Crystal & Symmetry & System & Functional & Remark & Result \\
\hline
wurtzite GaN co-doped with Zn (8.33% of cation sites) and Zr (8.33% of cation sites) & - & (0001) layer biaxially strained by 0%, one Ga40Zn4Zr4N48 quasirandom cell, no configurational averaging & DFT-r2SCAN & the same calculation in r2SCAN+rVV10 missed its lab check & high-frequency relative permittivity ε_∞ perpendicular to c 5.74; ε_∞,∥ 5.96 \\
an isolated pair of neutral Ga and Ba atoms & - & lowest electronic state found, head-on collision, by centre-of-mass energy & scalar-relativistic ωB97M-V & not checked against measurements & r_min(E = 1000 eV) 0.659 Å; r_min(E = 3000 eV) 0.4673 Å \\
single gas-phase pair of neutral He and Al atoms & - & energetically lowest electronic state obtained & scalar-relativistic r²SCAN & - & energy of the next electron configuration found above the lowest at 2.6 Å separation 0.37 eV; energy of the next electron configuration found above the lowest at 2.8 Å separation 0.25 eV \\
solid Ga(C17H30N3)(Me)2 (C17H30N3 has SMILES C1CCC(N=C([N-]C2CCCCC2)N2CCCC2)CC1) & - & molecular crystal, space group Pbcn, 4 formula units per primitive cell, hypothetical packing copied from the Al analogue & rev-vdW-DF2 & - & Ga-N bond length (avg.) 2.030 Å; Ga-C bond length (avg.) 1.989 Å; closest intermolecular H···H contact 1.96 Å; shortest N···H contact between neighbouring molecules 2.67 Å; shortest C···H contact between neighbouring molecules 2.83 Å; shortest Ga···C contact between neighbouring molecules 4.29 Å \\
low-density a-InGaZnO4 (ρ = 5.24 g/cm³) & - & In atom (neighbours O at 2.02, 2.07, 2.11 and 2.17 Å; nearest metal Zn at 3.25 Å; 4.5 Å from the defect) at an O vacancy (charge +1; the missing O was bonded to 1 Ga and 3 Zn; nearest metals Ga at 1.8 Å, Zn at 2.5 Å, Zn at 2.5 Å, Zn at 2.7 Å and Zn at 3.7 Å) & DFT-r2SCAN & not checked against measurements; a learned potential made the glass; this method's Ga and In couplings were 30 to 70% too small in two measured radicals; the isotropic part lacks core polarization; this form is never the stable one in HSE06 & a_iso(¹¹⁵In) 60.8 MHz; ¹¹⁵In hyperfine interaction along the principal axis of weakest coupling 59.6 MHz; ¹¹⁵In A-tensor principal value (middle by absolute value) 59.9 MHz; largest-magnitude principal value of the ¹¹⁵In hyperfine tensor 62.8 MHz \\
Ti2N & P42/mnm & interstitial Ni (Ni_{i}) diffusion & HSE06 on r²SCAN geometries & not checked against measurements; a hybrid on so coarse a k-mesh is unreliable in a metal & diffusion barrier along [001] 0.55 eV \\
CH3NC adsorbed on Si-terminated C49-TiSi2(021) (axes a < c < b) & - & - & RPBE//rev-vdW-DF2 & the same calculation in rev-vdW-DF2 missed its lab check & reaction energy to form it from the gases CH4, NH3 and H2 3.52 eV \\
BAs & F-43m & slip by 1/6[11-2] on the (111) plane, slip between the narrowly spaced planes (glide set), biaxial in-plane strain of −2% & PBEsol on r²SCAN geometries & not checked against measurements & unstable stacking energy, atoms relaxed only perpendicular to the fault plane 2545 mJ/m²; γ-surface energy at the full slip vector, atoms relaxed only perpendicular to the slip plane -16.1 mJ/m² \\
planar-constrained hexagonal h-AlN with 16.7% of the cations replaced by In & - & fully relaxed Al40In8N48 supercell, one special quasi-random structure & HSE06 on r²SCAN+rVV10 geometries & not checked against measurements & total energy difference with respect to the wurtzite phase 312.6 meV per formula unit \\
Cr3Si-type Mo3Al & - & r²SCAN geometry & r²SCAN + spin-orbit coupling + Boltzmann transport with a constant relaxation time & the same calculation in r2SCAN missed its lab check on Hall coefficients for a constant mean free path; the mean Hall coefficient's sign depends on the scattering that is assumed & weak-field ordinary Hall coefficient at 295 K -0.115 ×10⁻¹⁰ m³/C \\
hcp-Ru (42-63) twin GB & - & - & LAK + Landauer transport & the same calculation in r2SCAN missed its lab check & area-specific resistance 0.785 fΩ m²; R̄ 55.0 %; areal Landauer conductance 0.7013 ×10¹⁵ S/m² \\
Ir adlayer on the mixed Al/Ir-terminated IrAl(110) surface & - & surface cell area 1.02 nm² & rev-vdW-DF2 & not checked against measurements; lies above a mixture of thinner and denser layers in rev-vdW-DF2 & adlayer formation energy per adsorbate at 3.9/nm², with bulk Ir as the reference state 1.20 eV; adlayer formation energy per adsorbate at 5.9/nm², with bulk Ir as the reference state 1.14 eV; adlayer formation energy per adsorbate at 7.8/nm², with bulk Ir as the reference state 0.84 eV; adlayer formation energy per adsorbate at 9.8/nm², with bulk Ir as the reference state 0.75 eV; adlayer formation energy per adsorbate at 11.7/nm², with bulk Ir as the reference state 0.59 eV; adlayer formation energy per adsorbate at 13.7/nm², with bulk Ir as the reference state 0.48 eV \\